Calculated properties

## C$_{6}$H$_{9}$ClN$_{4}$O$_{5}$ (space group P$\bar{1}$)
r2SCAN+rVV10 results
mean Bader basin volume (C): 9.8 Å³
mean Bader basin volume (H): 3.6 Å³
mean Bader basin volume (O): 17.1 Å³
mean Bader basin volume (N): 12.9 Å³
mean Bader basin volume (Cl): 5.4 Å³

## Nb15 Rh1 (space group Pm$\bar{3}$m)
r2SCAN meta-GGA results
mean Bader basin volume (Nb): 17.5 Å³
mean Bader basin volume (Rh): 20.9 Å³

## Co1 Nd1 Si3 (space group I4mm)
r2SCAN meta-GGA results
mean Bader basin volume (Nd): 17.9 Å³
mean Bader basin volume (Co): 14.8 Å³
mean Bader basin volume (Si): 16.1 Å³

## K2 Np1 Pu1 S4 (space group P2/m)
r2SCAN+rVV10 results
mean Bader basin volume (K): 21.0 Å³
mean Bader basin volume (Np): 21.2 Å³
mean Bader basin volume (Pu): 20.9 Å³
mean Bader basin volume (S): 32.8 Å³

## Ni1 P2 Zr2 (space group P6$_{3}$/mmc)
r2SCAN meta-GGA results
mean Bader basin volume (Zr): 13.4 Å³
mean Bader basin volume (Ni): 12.6 Å³
mean Bader basin volume (P): 20.4 Å³

## Mg1 Ni4 Zn8 (space group I4/mmm)
r2SCAN meta-GGA results
mean Bader basin volume (Mg): 6.3 Å³
mean Bader basin volume (Ni): 13.4 Å³
mean Bader basin volume (Zn): 14.3 Å³

## Ir1 Pd3 V2 (space group Pmm2)
r2SCAN meta-GGA results
mean Bader basin volume (V): 9.8 Å³
mean Bader basin volume (Ir): 17.7 Å³
mean Bader basin volume (Pd): 16.0 Å³

## Ag1 Au4 Si3 Sr2 (space group P$\bar{4}$m2)
r2SCAN meta-GGA results
mean Bader basin volume (Sr): 18.2 Å³
mean Bader basin volume (Ag): 19.2 Å³
mean Bader basin volume (Au): 25.1 Å³
mean Bader basin volume (Si): 17.0 Å³

## TaRhB2 (space group Pnma)
r2SCAN meta-GGA results
mean Bader basin volume (Ta): 11.9 Å³
mean Bader basin volume (Rh): 14.6 Å³
mean Bader basin volume (B): 8.0 Å³

## Rh1 Y1 Zn1 (space group Pnma)
r2SCAN meta-GGA results
mean Bader basin volume (Y): 15.2 Å³
mean Bader basin volume (Rh): 24.6 Å³
mean Bader basin volume (Zn): 16.2 Å³

## Sr2Pt3AuSi4 (space group P-4m2)
r2SCAN meta-GGA results
mean Bader basin volume (Sr): 16.8 Å³
mean Bader basin volume (Pt): 25.0 Å³
mean Bader basin volume (Au): 22.5 Å³
mean Bader basin volume (Si): 13.9 Å³

## I6 Pu1 Sr1 (space group C2/c)
r2SCAN+rVV10 results
mean Bader basin volume (Sr): 20.3 Å³
mean Bader basin volume (Pu): 20.9 Å³
mean Bader basin volume (I): 52.6 Å³

## ErFe6Ge6 (space group P6/mmm)
r2SCAN meta-GGA results
mean Bader basin volume (Er): 14.3 Å³
mean Bader basin volume (Fe): 11.7 Å³
mean Bader basin volume (Ge): 16.6 Å³

## Ag1 Ga2 Pt2 (space group P4/mbm)
r2SCAN meta-GGA results
mean Bader basin volume (Pt): 19.4 Å³
mean Bader basin volume (Ag): 17.1 Å³
mean Bader basin volume (Ga): 11.5 Å³

## Mo2 Se2 Te4 W1 (space group P3m1)
r2SCAN+rVV10 results
mean Bader basin volume (W): 15.2 Å³
mean Bader basin volume (Mo): 15.7 Å³
mean Bader basin volume (Te): 30.2 Å³
mean Bader basin volume (Se): 27.2 Å³

## Ca2 Cr5 La8 O30 Ti5 (space group P$\bar{1}$)
r2SCAN+U results
mean Bader basin volume (Ca): 11.9 Å³
mean Bader basin volume (La): 17.4 Å³
mean Bader basin volume (Cr): 7.3 Å³
mean Bader basin volume (Ti): 7.2 Å³
mean Bader basin volume (O): 12.0 Å³